DFT results

r2SCAN, from the optical spectrum predicts that hexagonal BaGe3 in P63/mmc has an ωp,intra of 5.68 eV.
r2SCAN+rVV10, from the optical spectrum gives hexagonal ScZnGa in P63mc an ωp,intra of 2.50 eV.